At the r2SCAN level, an O atom (bonded to 2 In and 1 Ga; 3.52 Å from the defect) at interstitial H (charge -1; as a hydroxyl; nearest metals In at 2.5 Å, In at 2.7 Å, Zn at 2.8 Å, In at 2.8 Å and In at 3.1 Å) in amorphous InGaZnO4 of low density (5.24 g/cm³) (remark: such values missed their lab check; a learned potential made the glass; metals trap two of the electrons, and in HSE06 such forms are almost never as stable as charge +1; includes a lasting rearrangement of the glass) shows a ¹⁷O NMR quadrupolar coupling parameter C_Q of 5.46 MHz and an electric field gradient asymmetry parameter of 0.33.